DFT (PBEsol) run on Cd6SeTe5 in Cm finished: average distance from the Cd site to its 4 nearest neighbors = 2.784 Å
DFT (PBEsol) run on Cd2GeSiN4 in P21 finished: average distance from the Cd site to its 4 nearest neighbors = 2.260 Å